| Crystal | Space group | System | Theory | Result |
|---|---|---|---|---|
| BaAlGe | P-6m2 | - | r2SCAN+rVV10 | volume 28 Å³ per atom |
| Sr₂MgB₂O₆ | C2/m | ion: H, by: interstitial | the learned potential PET-MAD (on structures that it relaxed and DFT didn't) | migration barrier for interstitial H, by a learned potential 0.36 eV |